Calculations on InGa2Sc3N6 (space group Amm2) (+1% biaxial strain in the (001) plane) with DFT (PBEsol) yield a mean atomic volume of 12.8 Å³/atom. With hybrid DFT (HSE06), we obtain for HfTaTeSSe2 (space group Pm) ((001) biaxial strain, ε = +2.4%) a DOS near EF (about ±0.4 eV) of 0.392 states/eV per atom. With PET-OMat-S (machine-learned potential), we obtain for tetragonal TiIr (uniaxially strained by -2.4% along [001], zero transverse strain) a strain energy of 9.083 meV per atom and a uniaxial stress (tension positive) of -8.101 GPa. With SCC-DFTB+LJ (tight binding), we obtain for C20H10N2 (space group P-1) (under 4 GPa pressure) a calculated band gap of 1.34 eV. Calculations on La4OsRhFe2Si8 (space group Cm) ((001) biaxial strain, ε = +1.5%) with hybrid DFT (HSE06) yield a DOS near EF (about ±0.4 eV) of 0.306 states/eV per atom. Calculations on Nb3Si2 (space group P4/mbm) ((110) biaxial strain, ε = -3%) with DFT (LDA) yield a calculated band gap of 0.00 eV. With DFT (r2SCAN), we obtain for VPt2S6 (space group R-3) (AFM stacking of FM (0001) layers) a highest spin magnetic moment among all atomic sites of 1.392 μB. Calculations on ordered Cs0.5K0.25Rb0.25Mg0.5Cd0.5Sb (space group Fmm2) with DFT (r2SCAN) yield an electron effective mass of 0.17 m_0. Calculations on Ni3In2Te2 (space group C2/m) with PET-OMAD-S (machine-learned potential) yield a mean atomic volume of 19.0 Å³/atom. With DFT (PBEsol), we obtain for LaIrZn (space group P-62m) a DOS near EF (about ±0.2 eV) of 0.475 states/eV per atom. With DFT (PBEsol), we obtain for Pd5Ag2Te (space group I4mm) (remark: without LO-TO splitting) an ω_max(Γ) of 226 cm⁻¹. With DFT (r2SCAN), we obtain for Cs2CeI6 (space group P-3m1) a Voigt–Reuss–Hill shear modulus of 3.45 GPa, a Hill Young's modulus EH of 9.26 GPa, a stiffness matrix element C11 of 19.57 GPa, a stiffness matrix element C12 of 6.92 GPa and a stiffness matrix element C13 of 4.61 GPa. With PET-OMat-S (machine-learned potential), we obtain for ordered Zn0.5Cd0.5S0.5Se0.25Te0.25 (space group Aem2) a ΔHf of -0.61 eV/atom. Calculations on ScPt2Zn2 (space group P4/mmm) with DFT (PBEsol) yield a DOS near EF (about ±0.2 eV) of 0.542 states/eV per atom. Calculations on Ag3Cu2NiIn2 (space group R3m) with DFT (LDA) yield a mean atomic volume of 15.2 Å³/atom. Calculations on UPt4Cu (space group F-43m) with rVV10 yield a mean atomic volume of 17.9 Å³/atom. With DFT (r2SCAN), we obtain for Cs2HfF4Br2 (space group C2/m) (+1% biaxial strain in the (001) plane) a unit-cell parameter a of 14.56 Å, a b of 6.479 Å, a unit-cell parameter c of 5.465 Å, a crystallographic density Dx of 4.384 g/cm³, an average distance from each atom to its closest neighbor of 2.360 Å and a minimum first-shell distance around F of 1.973 Å. Calculations on Hf5FeAg4 (space group P4/mmm) with hybrid DFT (HSE06) (remark: doubtful: the cell isn't fully relaxed) yield a DOS near EF (about ±0.2 eV) of 0.671 states/eV per atom, a near-EF spin polarization of 5.65 % and a highest spin magnetic moment among all atomic sites of 2.219 μB. Calculations on ordered Sn0.5Ge2Si0.5N4 (space group I-4) with DFT (r2SCAN) yield an electron effective mass of 0.23 m_0. Calculations on Ag4Hg5Al (space group P4/mmm) with MS-B86bl (remark: doubtful: it includes the strain energy of another functional's geometry) yield a ΔHf of 0.04 eV/atom. Calculations on LaCuO3 (space group R-3c) with WC yield a DOS near EF (about ±0.2 eV) of 0.268 states/eV per atom. With HSE06+D3, we obtain for ordered BiSbS0.5Te2.5 (space group R3m) (uniaxially strained by +2% along [11-20], zero transverse strain) an average distance from each atom to its closest neighbor of 2.979 Å, a minimum first-shell distance around Bi of 2.751 Å and a distance from Bi to its farthest first-shell neighbor of 3.219 Å. With MACE-MPA-0 (machine-learned potential), we obtain for gamma-MoC (space group P-6m2) (uniaxial [1-100] strain of -2%) a strain energy of 5.490 meV per atom and a uniaxial stress (tension positive) of -8.673 GPa. Calculations on ScCu3P2 (space group P-3m1) with r2SCAN-L yield a calculated band gap of 0.00 eV. Calculations on BaB2O4 (space group R3c) (uniaxial [0001] strain of -2%) with hybrid DFT (HSE06) yield a calculated band gap of 6.68 eV. Experiment gives unstrained BaB2O4 (β, R3c) a band gap of 6.2 eV. With PET-OMAD-S (machine-learned potential), we obtain for MgHgPt3Si (space group R3m) a Voigt–Reuss–Hill shear modulus of 61.93 GPa, a Hill Young's modulus EH of 165.6 GPa, a stiffness matrix element C11 of 268.4 GPa, a stiffness matrix element C12 of 125.4 GPa, a stiffness matrix element C13 of 106.9 GPa and a stiffness matrix element C33 of 303.9 GPa. Calculations on Zn2Hf2GeO8 (space group C2/m) with DFT (r2SCAN) yield a crystallographic density Dx of 7.360 g/cm³, an average distance from each atom to its closest neighbor of 1.956 Å, a unit-cell parameter a of 11.41 Å, a b of 3.142 Å, a unit-cell parameter c of 10.02 Å and a lattice angle β of the conventional cell of 120.2 deg. With PBE0@PBE, we obtain for InGa2AlAs4 (space group Pm) (+1.5% uniaxial strain along [100], other dimensions held) a calculated minimum direct band gap of 1.456 eV. Calculations on WMn2Ge (space group P4/mmm) (+2.25% biaxial strain in the (001) plane) with SCAN yield a reflectance R at λ = 589 nm of 63.85 %, an index of refraction at 589 nm of 4.730, a k (589 nm) of 4.417, an index of refraction at 193 nm of 1.605 and a k (193 nm) of 3.070. With DFT (PBEsol), we obtain for ordered Ba0.5Sr0.5GaF5 (space group C2) a mean atomic volume of 16.6 Å³/atom. With r2SCAN+rVV10, we obtain for Co2CuSn (space group Fm-3m) a mean atomic volume of 12.6 Å³/atom. Calculations on Ta3VC4 (space group Pm-3m) (uniaxial [001] strain of +0.8%) with DFT (r2SCAN) yield a crystallographic density Dx of 12.37 g/cm³, an average distance from each atom to its closest neighbor of 2.201 Å, a minimum first-shell distance around V of 2.201 Å, a distance from V to its farthest first-shell neighbor of 2.223 Å and an average strain perpendicular to the loading direction of -0.176 %.